Simulation summary

crystal  theory  remark  result
glassy Zn0.73Ga0.27O1.135  DFT-r2SCAN  a learned potential made the glass  static dielectric constant 12.2
amorphous Sb46Ge10Te44  r2SCAN with HSE06's shift  a learned potential made the glass  refractive index at 1550 nm 5.489
glassy Ge0.17Sb0.27Te0.5Se0.06  r2SCAN with HSE06's shift  a learned potential made the glass  refractive index at 1550 nm 4.561
glassy Ta0.54Al0.22Hf0.13Mg0.11O2.05  r2SCAN+rVV10  a learned potential made the glass  density 6.730 g/cm³; Young's modulus 95.4 GPa; mean coordination of the cations 5.37; mean bond length 1.958 Å; formation energy -3.14 eV/atom